Q: What does WC give for MAX-phase Ti2CGe (+1.5% biaxial strain in the (10-10) plane)?
A: The average DOS within approximately ±0.2 eV of the Fermi level is 0.408 states/eV per atom, the strain-induced change in total energy is 6.284 meV atom⁻¹ and the mean in-plane normal stress in the tension-positive convention is 5.036 GPa.

Task: estimate the DFT (PBEsol) result for BaZnAl3 in I-4m2.
Answer: average DOS within approximately ±0.2 eV of the Fermi level 0.344 states/eV per atom, shear modulus (VRH average) 34.25 GPa, VRH Young's modulus 85.11 GPa, C11 96.67 GPa, C12 17.90 GPa and C13 44.66 GPa

Q: What does DFT (PBEsol) give for Sc3Si5 in P-62m?
A: The average DOS within approximately ±0.2 eV of the Fermi level is 0.386 states/eV per atom, the shear modulus (VRH average) is 81.12 GPa, the VRH Young's modulus is 194.5 GPa, the C11 is 216.1 GPa, the C12 is 59.63 GPa and the C13 is 59.70 GPa.

Q: What does DFT (r2SCAN) give for Zn3PdAg in C2/c (at 5 GPa)?
A: The average DOS within approximately ±0.2 eV of the Fermi level is 0.263 states/eV per atom.

Task: estimate the HSE12s result for HfZrCoNi in Amm2.
Answer: average DOS within approximately ±0.2 eV of the Fermi level 0.647 states/eV per atom and Fermi velocity averaged over the Fermi surface 3.393 10⁵ m/s

Task: estimate the WC result for SrAlO3 in Pm-3m (+3% shear strain between [110] and [001]).
Answer: average DOS within approximately ±0.2 eV of the Fermi level 0.740 states/eV per atom, strain-induced change in total energy 2.286 meV atom⁻¹ and tangential stress 2.300 GPa

Task: estimate the r²SCAN-L result for TaPd2 in Cmcm (-0.8% biaxial strain in the (001) plane).
Answer: average DOS within approximately ±0.2 eV of the Fermi level 0.510 states/eV per atom

Q: What does SOGGA11 give for VN2S6 in R3 (+2.25% biaxial strain in the (0001) plane, other dimensions held)?
A: The average DOS within approximately ±0.2 eV of the Fermi level is 0.373 states/eV per atom.